We ran DFT-PBEsol on a rhombohedral ordered Ga0.4Al0.6As0.8Sb0.2(11-20) slab (space group R3m) (film thickness 4.1 Å) and found that its electron affinity is 3.8 eV.